First-principles data

r²SCAN+rVV10 gives Al6Ni2PtRh3 (P4mm) ((001) plane strained biaxially by -0.75%) a N(E) within ~0.4 eV of EF of 0.358 states/eV per atom, a ΔE vs. the undeformed cell of 0.660 meV per atom and a mean in-plane stress (negative in compression) of -0.956 GPa.

GFN1-xTB (tight binding) predicts that CoNiSi2 (P4/mmm) ((100) plane strained biaxially by -3.6%) has a ΔE vs. the undeformed cell of -2.827 meV per atom and a mean in-plane stress (negative in compression) of 0.578 GPa.